Al3B8Mg [P6/mmm] | LDA (VWN) (remark: doubtful) | average DOS within approximately ±0.4 eV of the Fermi level 0.109 states/eV per atom
NiAs-type CrTe, (11-20) face, film 8.1 angstroms in thickness | DFT (PBE) | average DOS within approximately ±0.4 eV of the Fermi level 0.634 states/eV per atom | spin polarisation near the Fermi level 39.62 % | largest atomic spin magnetic moment 3.598 μ_B